First-principles data

Q: What does DFT-r2SCAN give for LiSrN (P42/mmc, No. 131)?
A: The absolute value of eQV_zz/h at the strontium nucleus is 52.1 MHz, the Sr NQR frequency ν_NQR (highest line) is 8.68 MHz, the zz component of the N electric-field-gradient tensor in its principal axis system is -1.65 ×10²¹ V/m², the asymmetry parameter of the electric field gradient at N is 0.39, the absolute value of eQV_zz/h at the nitrogen nucleus is 0.817 MHz and the N NQR frequency ν_NQR (highest line) is 0.693 MHz.